Computed values

As2BaO11V2 [R-3m, no. 166] | DFT-r2SCAN | enthalpy of formation: -2.07 eV per atom
Co2IrNb [P4/mmm, no. 123] | DFT-PBEsol | enthalpy of formation: -0.35 eV per atom
Ba3CaFe2O9 [P-3m1, no. 164] | DFT-r2SCAN (remark: not the ground state) | enthalpy of formation: -2.35 eV per atom
KBaSb [P63/mmc] | DFT-HSE06 | enthalpy of formation: -0.79 eV per atom